Calculated properties

According to r2SCAN, titanium tungsten carbide (Ti5WC5) in C2/m, monoclinic has a free-carrier plasma frequency of 3.72 eV, a Fermi-surface rms average of vF of 3.74 ×10⁵ m/s, a product of resistivity and mean free path of 14.7 ×10⁻¹⁶ Ω m², a minimum plasma frequency of 3.36 eV, a ħω_p (max) of 3.95 eV and a ρλ along the most favorable axis of 12.8 ×10⁻¹⁶ Ω m².